In3Bi3Se7S (R3m) by PET-OMAD-S (machine-learned potential) => volume 29.5 Å³ per atom
Ra2TlTaO6 (Fm-3m), substitutional Sn on the Tl site, 1 in 4 by HSE06 => calculated widest gap near the Fermi level 3.205 eV, calculated gap between filled and empty levels 0.000 eV
HfZrSn2Se8 (P-1) by optB86b-vdW => density of states within about 0.4 eV of the Fermi level 0.312 states/eV per atom
NaCaLuH6 (P-6), neutral interstitial O atom, 54-atom cell, from the pure elements by SCAN (remark: doubtful: it includes the strain energy of another functional's geometry) => formation energy -3.80 eV
Cu2SiTe4 (I-42m), neutral Si vacancy, 35-atom cell by r2SCAN+SOC => density of states within about 0.4 eV of the Fermi level 0.622 states/eV per atom
YCu2Zn(100) (Pnma), 10.2 Å film by LDA => density of states within about 0.2 eV of the Fermi level 0.468 states/eV per atom
FrCdI3(001) (C2/m), 12.2 Å film by HISS+SOC => ionization energy 6.60 eV
Mg7YZn5 (C2), substitutional Cd on the Zn site (12-fold site), 1 in 10 by r2SCAN => substitution energy 0.03 eV